1. BiCdGaSe (space group #160): HSE enthalpy of formation -0.39 eV/atom